First-principles data

We ran rev-vdW-DF2//r2SCAN+rVV10 on the reaction Ru(tmm)(CO)3 → Ru(CO)3* + tmm* (Ru(tmm)(CO)3 = tricarbonyl(trimethylenemethane)ruthenium) at a full inhibitor layer of butyltrihydroxysilane (bound by Si(nBu)(OH)3 → SiC4H11O3* + ½ H2; 5.4 per nm²), less one molecule per cell, on bare Cu(111) (1.48 nm² cell) (remark: not checked against measurements; a lower path may exist; a surface atom is drawn up, over an unknown barrier; from a constrained structure, not a true saddle; its electronic state is in doubt; the inhibitors move aside, over an unknown barrier; the reference layer relaxed to a lower form) and found that its transition-state energy (relative to the separated reactants) is 3.82 eV, its activation barrier (from the adsorbed state) is 4.15 eV and its shift of the transition-state energy by the inhibitor (inhibited less uninhibited surface, each at its best site) is 3.82 eV.

We ran rev-vdW-DF2//r2SCAN+rVV10 on the reaction O-H* + MoO2Cl2 → O-MoO2Cl* + HCl at a full inhibitor layer of aniline (bound by aniline + OH* → C6H6N* + H2O; 3.6 per nm²), less one molecule per cell, on wurtzite CoO(0001) with 5.7 bridging OH per nm² (a model of cobalt's native oxide) (1.40 nm² cell) (remark: not checked against measurements; the reference layer relaxed to a lower form; this method nearly closes the oxide's gap) and found that its transition-state energy (relative to the separated reactants) is -0.74 eV, its activation barrier (from the adsorbed state) is 1.26 eV, its shift of the transition-state energy by the inhibitor (inhibited less uninhibited surface, each at its best site) is 0.52 eV, its reaction energy (from the separated reactants to the adsorbed products) is -0.95 eV and its reaction energy (from the separated reactants to the separated products) is -0.50 eV.